cristobalite-type PON [No. 24]
functional: DD-r2SCANH
calculated band-gap energy: 8.49 eV

AlTa3N6 [No. 8]
functional: r2SCAN
calculated band-gap energy: 2.07 eV